Computed values

At the BEEF-vdW level, an As substitutional on Te (next to 3 Ti) in TiPtTe<sub>4</sub> in P-3m1, No. 164 (1 of 16 replaced) shows a substitution energy of 0.50 eV.
At the HSE level, Mn substituting for Cr in TaCrGa in C2/m (1 in 12) shows a substitution energy of 0.80 eV.
According to MACE-MPA-0 (machine-learned potential), Se substituting for P (site 4 of 4) in Zr7P4 in P-1 (1 in 16) has a substitution energy of 0.74 eV.
At the r²SCAN+rVV10 level, Lu substituting for W in 2H-WSe2 in P63/mmc (1 in 8) shows a substitution energy of -0.19 eV.